Simulation summary

Within optB88-vdW//rev-vdW-DF2, splitting of CHCN* into co-products CH* and CN* on the (0001) face of cobalt (remark: the same calculation in rev-vdW-DF2 missed its lab check) is found to have a barrier height from the adsorbed reactant to the transition state of 0.58 eV.
Within ωB97M-V//ωB97X-D3(BJ), the gas-phase dissociative ionization e⁻ + WF5(OEt) → WF4(OEt) + F⁺ + 2 e⁻ (remark: not checked against measurements) is found to have a thermochemical onset at 0 K of 22.29 eV.
3L-WSe2 in the AbA-BcB-CbC configuration (sites lettered from the bottom, anions in capitals) was studied in r²SCAN+rVV10 (remark: not checked against measurements), where its valence-band maximum (VBM) at Γ vs. vacuum above the slab equals -5.134 eV, its VBM weight on layer 1 from the bottom equals 18 %, its VBM weight on layer 2 from the bottom equals 59 %, its VBM weight on layer 3 from the bottom equals 23 %, its CBM at 0.53 of Γ→K vs. vacuum (top surface) equals -3.780 eV and its wavefunction weight on layer 1 from the bottom at the conduction band edge E_c equals 28 %.
the gas-phase negative-ion formation process RhBr + e⁻ → Br⁻ + Rh was studied in PBE0-D3(BJ)//ωB97X-D3(BJ) (remark: not checked against measurements; a ground state's spin is unsure; an atom's spin-orbit lowering may be too small), where its thermochemical onset at 0 K equals -0.17 eV.
Within transition-state theory on optB88-vdW//r²SCAN+rVV10, the reaction Si-H* + HfCl4 → Si-Cl* + HfHCl3 on (101) face of α-cristobalite (SiO2) bearing 4.9 silicon–hydrogen bonds per square nanometer (1.63 nm² cell, gas at 10 Pa) (remark: r2SCAN+rVV10 missed its lab check on sticking probabilities) is found to have an Arrhenius activation energy of the surface reaction starting from the adsorbed state at 250 °C of 1.12 eV, a log k (base 10, k in s⁻¹) for the surface reaction from the adsorbed state at 250 °C of 0.9, a base-10 logarithm of the reverse rate coefficient in s⁻¹ at 250 °C of 10.7 and a log10 γ (γ = reaction probability per collision) at 250 °C of -11.5.
Within DFT-r2SCAN, MoP (P-6m2) (WC-type structure, in tension along [2-1-10], other stresses relaxed) is found to have a shortest Mo–P bond length at peak stress among bonds present in the unstrained crystal of 2.43 angstrom and a length of the longest original Mo–P bond at the stress maximum of 2.54 angstrom.
Ga,Ta-codoped polar orthorhombic Hf0.5Zr0.5O2 (Pca2₁) with 6.25% Ga and 6.25% Ta on the cation sites (stress-free, one quasi-random Hf14Zr14Ga2Ta2O64 cell) was studied in DFT-r2SCAN (remark: not checked against measurements), where its a lattice parameter equals 5.274 angstrom, its cell parameter b equals 5.021 angstrom and its c equals 5.060 angstrom.
Within DFT-r2SCAN, one added water molecule (whole or as two hydroxyls) in amorphous In-Zn oxide (In:Zn = 2:1) (charge 0, as two hydroxyls, with O bonded to Zn at 1.94 Å, In at 2.18 Å, Zn at 2.23 Å, and O bonded to Zn at 2.20 Å, In at 2.20 Å, In at 2.21 Å) (remark: a learned potential made the glass) is found to have a highest harmonic frequency from a partial Hessian of the defect atoms only of 3679 cm⁻¹ and a mean atoms-in-molecules (AIM) charge of that oxygen of -1.27 e.
An In atom (neighbours O at 2.08, 2.13, 2.17 and 2.24 Å; H at 1.89 Å; nearest metal In at 3.17 Å; 1.88 Å from the defect) at an O vacancy holding one H (charge +1; as H on metal; the missing O was bonded to 3 In; nearest metals In at 1.9 Å, In at 2.0 Å, In at 2.9 Å, In at 3.6 Å and In at 3.7 Å) in amorphous In2O3 was studied in DFT-r2SCAN (remark: such values missed their lab check, which had only other elements; a learned potential made the glass), where its ¹¹⁵In NMR quadrupolar coupling parameter C_Q equals -62 MHz and its quadrupolar asymmetry equals 0.40.
A Zr substitutional on Al in AlN (aluminum nitride) (net spin 1 μB at charge 0 and 2 μB at charge -1) was studied in HISS (remark: such values missed their lab check), where its PL FWHM (0 K, hole capture, initial charge -1) equals 0.51 eV.
Within DFT-HSE06, a C substitutional on Bi in rhombohedral Bi2Te3 (with the pure elements as reservoirs) (remark: not checked against measurements) is found to have a defect formation enthalpy with the Fermi energy at midgap of 4.83 eV, a favored charge state for the Fermi level at the gap center of 0.00 e, a defect formation energy ΔH_D,q (q = +3, E_F = E_V) of 4.75 eV, a defect formation energy ΔH_D,q (q = +1, E_F = E_V) of 4.80 eV, a defect formation energy ΔH_D,q (q = 0, E_F = E_V) of 4.83 eV and a defect formation energy ΔH_D,q (q = -1, E_F = E_V) of 5.55 eV.
Interstitial Mg in GaP (gallium phosphide) (with the pure elements as reservoirs) was studied in rev-vdW-DF2 with HSE06 band edges (remark: a lower state may be missing; not checked against measurements), where its defect formation enthalpy with the Fermi energy at midgap equals 2.04 eV and its favored charge state for the Fermi level at the gap center equals 2 e.
Within r²SCAN+rVV10, the reaction MoO2Cl2 → MoO2Cl* + Cl* at a full inhibitor layer of aniline (bound by aniline → aniline*; 1.8 per nm²), less one molecule per cell, on bare Pt(111) slab (1.67 nm² cell) is found to have a TS bond length of the reacting Mo–Cl pair of 3.56 angstrom, a TS bond length of the reacting Mo–Pt pair of 2.45 angstrom and a TS bond length of the reacting Cl–Pt pair of 3.22 angstrom.
the aqueous conversion of [Ce(C3H2O4)(OH)(H2O)6] (dodecahedral, doublet, ligand bound by 1 carboxyl O) to [Ce(C3H2O4)(OH)(H2O)3] (octahedral, doublet, ligand bound by 2 carboxyl O) (balanced by liquid water; ligand, in any protonation state: malonate) was studied in r²SCAN-D4/SMD//B3LYP-D4 with no outer waters (remark: not checked against measurements; Ce's f orbital was held fixed, which can move it by several kJ/mol), where its ΔG° at 25 °C equals -5.4 kJ mol⁻¹.
the In-P bond-breaking step in wet etching of InP (modeled by the InCl2(H2O)-PH2 cluster) by liquid water (3 further explicit waters, in pure water, hydrolysis) was studied in PBE0-D3(BJ)/SMD//B3LYP-D4 (remark: this method missed its lab check; includes the metal's uptake of water; the metal may hold too few waters), where its reactant-complex free energy at 25 °C, referenced to the free reactants equals -0.7 kJ mol⁻¹, its relative Gibbs free energy of transition state 1 (H transfer, 25 °C, separated reactants = 0) equals 66.2 kJ mol⁻¹, its free energy of the intermediate with respect to the isolated reactants at 25 °C (bond unbroken, no new group on the metal center except water) equals 38.0 kJ mol⁻¹, its ΔG(isolated reactants → transition state 2) for cleavage of the In–P bond at 25 °C equals 52.4 kJ mol⁻¹ and its free energy of the product complex with respect to the isolated reactants at 25 °C equals 44.5 kJ mol⁻¹.
Within DFT-r2SCAN, a vacancy on the La sublattice in hexagonal La2O3 (No. 164) (in its lowest form at each charge) (remark: not checked against measurements) is found to have a lowest principal value of the force dipole tensor at defect charge q = -3, Fermi level at the top of the valence band (positive when it dilates the crystal) of 2.9 eV, an elastic dipole tensor, middle principal component, q = -3, E_F at VBM, positive if the defect expands the lattice of 12.4 eV and an elastic dipole tensor, max. principal value (q = -3, E_F at VBM, > 0 for expansion) of 12.4 eV.
Within HSE06 on r²SCAN+rVV10 geometries, wz-GaN with a cation-site Y concentration of 33.3% ((0001) film at +1% biaxial strain, one quasi-random Ga32Y16N48 cell, lowest unconstrained path found for polarization reversal in 48 formula units) is found to have a calculated band gap (at the transition state) of 2.67 eV.
Within LAK, BaPdSi3 (barium palladium silicide) (No. 107) (r2SCAN structure) is found to have a Fermi velocity averaged over the Fermi surface of 7.92 ×10⁵ m/s.
Within r²SCAN with half a core hole, an O atom (neighbours Ga at 1.93 Å (which has 4 O), Zn at 1.98 Å (4 O), Zn at 1.99 Å (5 O), In at 2.17 Å (6 O); 2.52 Å from the defect) at an O vacancy (charge 0; the missing O was bonded to 1 In, 1 Ga and 2 Zn; nearest metals Zn at 1.5 Å, Ga at 1.7 Å, In at 1.9 Å, Zn at 2.6 Å and Zn at 3.6 Å) in non-crystalline In–Ga–Zn oxide with [In]:[Ga]:[Zn] = 2:1:2 (1 eV broadening, energy scale calibrated to ZnO's measured peak) (remark: such values missed their lab check; a learned potential made the glass) is found to have a leading-edge position of the O K-edge XAS at σ_abs = 0.25 Mb of 531.78 eV, a centroid energy of the O K-edge absorption spectrum between 528 and 548 eV of 539.08 eV, an O K-edge NEXAFS peak position (1st of 3) of 535.4 eV, a photon energy of O K-edge absorption peak 2 of 3 of 538.2 eV and an energy of the 3rd of 3 absorption maxima at the oxygen K edge of 542.3 eV.
Within PBE0-D3(BJ), the gas-phase reaction Ti(NMe2)3(OEt) → Ti(NMe2)3 + OEt (remark: not checked against measurements) is found to have a bond dissociation enthalpy at 298 K of 417.3 kJ mol⁻¹ and a reaction entropy at 298 K and 1 bar of 181 J/(mol K).
Within r²SCAN-D4//ωB97X-D3(BJ), gaseous Ru(OH) (name: hydroxoruthenium) (remark: not checked against measurements; an electronic state is unsure; not a one-electron transition, so may not be a spectrum's first strong band) is found to have a VEA of 0.95 eV.
Within r²SCAN+rVV10, Si2Cl6 on amorphous Si3N4 bearing NH2 and NH at 4.3 and 4.3 per nm², respectively (coverage 0.86 per nm², intact) (remark: one small patch, and a learned potential made the glass; the surface is metastable, as it has a lower form) is found to have a surface preparation energy (distortion to the adsorption geometry) of 0.57 eV, an adsorbate strain energy (distortion/interaction analysis) of 2.60 eV, an interaction energy (E_int) of the distorted fragments, adsorbate and surface of -4.17 eV and a non-local van der Waals contribution to the adsorption energy of -0.61 eV.
Within DFT-HSE06, Cd on Al's site in α-Al2O3 (R-3c) (in its lowest form at each charge) (remark: the supercell may bias an open shell's anisotropy; not checked against measurements) is found to have a shift of the defect formation energy on -1.5% hydrostatic volume change, q = +1, Fermi level pinned at the valence band maximum of 258 meV, a shift of the defect formation energy on +1.5% hydrostatic volume change, q = +1, Fermi level pinned at the valence band maximum of -252 meV, a formation energy at -2% (001) biaxial strain relative to the unstrained crystal, charge state +1, Fermi level at the valence band maximum of 614 meV, a formation energy at +2% (001) biaxial strain relative to the unstrained crystal, charge state +1, Fermi level at the valence band maximum of -410 meV, a formation energy at -1% strain under [100] uniaxial stress relative to the unstrained crystal, charge state +1, energetically most favourable orientation, Fermi level at the valence band maximum of 109 meV and a formation energy at +1% strain under [100] uniaxial stress relative to the unstrained crystal, charge state +1, energetically most favourable orientation, Fermi level at the valence band maximum of -70 meV.
Within r²SCAN ΔSCF, the Sn–Sn complex (Sn_Zn–Sn_Zn) in ZnO (zinc oxide) (charge +2, atom: Sn with 4 O at 2.02 to 2.15 Å, part of the defect) (remark: such values missed their lab check, which had only other elements) is found to have an initial-state term of ΔE_B(Sn 3d) (reference: Sn on the Zn site, defect charge +2) of -0.45 eV.